Computed values

| crystal | functional | remark | log10 of the forward rate coefficient in s⁻¹ at 200 °C | log10 of the forward rate coefficient in s⁻¹ at 300 °C | log10 of the forward rate coefficient in s⁻¹ at 400 °C | log10 of the reverse rate coefficient in s⁻¹ per surface site at 300 °C, for unit coverages of the reacting species | base-10 logarithm of the reactive sticking coefficient at 300 °C |
|---|---|---|---|---|---|---|---|
| decomposition of surface-bound SiH3OH to SiH3* and OH* on Ru/Si-terminated CsCl-type RuSi (110) | harmonic transition-state theory on r2SCAN+rVV10//rev-vdW-DF2 | the same calculation in rev-vdW-DF2 missed its lab check on barriers; it probably has a faster way to split | 1.9 | 3.7 | 5.0 | 10.5 | 0.0 |